MnFe$_2$Ni$_2$ in C2/m, monoclinic / MEAM (force field) / average volume per atom 11.6 A^3/atom